Calculated properties

compound	space group	case	method	remark	ω_max(Γ) [cm⁻¹]
Cu5Ag4	I4/m	-	SevenNet-l3i5 (machine-learned potential)	without LO-TO splitting	201
BaAuCu2	R-3m	-	PBEsol	without LO-TO splitting	187
tetragonal Hf₃Mn₂Ag	P4/mmm, no. 123	-	LDA	without LO-TO splitting	245
AuBe5-type LuCu₅	-	-	r2SCAN	without LO-TO splitting	326
hexagonal PtZn₂Ga	P6₃/mmc, no. 194	-	PET-OMat-S (machine-learned potential)	without LO-TO splitting	221
tetragonal Ti₄CoZn₃	P4/mmm, no. 123	-	PBEsol	without LO-TO splitting	296
Li3PtPd8	R-3m	-	PET-OMAD-S (machine-learned potential)	without LO-TO splitting	317
CS14	R-3m	at 3 GPa	rVV10	without LO-TO splitting	1484
tetragonal Mn₃Fe₃Co₂Pd₂	P4mm, no. 99	-	PET-OMat-S (machine-learned potential)	without LO-TO splitting	262
tetragonal RuNi₂Ga	P4/mmm, no. 123	-	LDA	without LO-TO splitting	285
orthorhombic Ag₇Cu	Cmmm, no. 65	-	EAM (force field)	without LO-TO splitting	181
triclinic Mo₂OsTe₄	P-1, no. 2	-	PET-OMat-S (machine-learned potential)	without LO-TO splitting	274
Zn4SiGeO8	C2/m	-	SevenNet-l3i5+D3(BJ) (machine-learned potential)	without LO-TO splitting	695
Pt10InPb	Pmmm	-	PBEsol	without LO-TO splitting	188
orthorhombic Au₆Cu₂Zn	Fmmm, no. 69	-	PBEsol	without LO-TO splitting	194
rhombohedral Ta₃MoC₄	R-3m, no. 166	-	PET-MAD-S 1.6 (machine-learned potential)	without LO-TO splitting	631
monoclinic C₁₈H₈Se₄	P2₁/c, no. 14	-	rVV10	without LO-TO splitting	3145
monoclinic Mg₂SnCdS₄	C2/m, no. 12	-	PET-MAD-S 1.6 (machine-learned potential)	without LO-TO splitting	280
orthorhombic Au₆Pt₅	Immm, no. 71	-	MACE-MPA-0 (machine-learned potential)	doubtful: it relaxed to a cell whose proportions differ from the given one's by over 8%; without LO-TO splitting	147
tetragonal Co₂AgCu	P4mm, no. 99	-	EAM (force field)	without LO-TO splitting	271
orthorhombic Cd₄LaZn	Pmma, no. 51	-	PET-OMAD-S (machine-learned potential)	without LO-TO splitting	185
Hf₂AlC MAX phase	P6₃/mmc, no. 194	-	HSE06	without LO-TO splitting	616
ZrHf2N	P4/nmm	-	PET-OMat-S (machine-learned potential)	without LO-TO splitting	480
monoclinic Sn₄PbSiN₂	P2/m, no. 10	-	PBEsol	without LO-TO splitting	414